{"formula": "Ni7Mo", "sg": "P-6m2", "case": "-0.5% equibiaxial strain in (0001)", "xc": "PET-OMat-S (machine-learned potential)", "E_strain [meV atom⁻¹]": 0.732, "avg. in-plane stress (+ = tension) [GPa]": -2.109}